First-principles data

Crystal	Case	Functional	net atoms-in-molecules (AIM) charge of the adsorbate [e]	ΔWF on adsorption [eV]	Highest harmonic wavenumber of the adsorbate [cm⁻¹]
NH2NH adsorbed on a (0001) ruthenium surface already carrying 1.9 ethylcyclopentadienyl ligands per square nanometer	cell cross-section 1.59 nm^2	rev-vdW-DF2	-0.32	-0.30	3345